First-principles data

At the PET-MAD-S 1.6+D3(BJ) (machine-learned potential) level, RbKBr2F2 (space group Cmcm) (+3% biaxial strain in the (100) plane, other dimensions held) shows an E_strain of 8.824 meV atom⁻¹ and a mean in-plane stress (negative in compression) of 1.721 GPa.